Calculated properties

DFT (PBE) gives Ba substituting for Cs (15-fold site) in Cs4PdPtC4 in P-3m1 (25% Ba) (remark: doubtful) a unit-cell parameter c of 10.58 angstrom.
rev-vdW-DF2 predicts that Bi substituting for Te (next to 6 Ge) in Ge2As2Te5 in P-3m1 (1 in 20) (remark: doubtful) has a unit-cell parameter c of 16.62 angstrom.